[optB88-vdW] Ga₄PAsSb₂ (space group R3m), 6 GPa: calculated band gap = 0.0 eV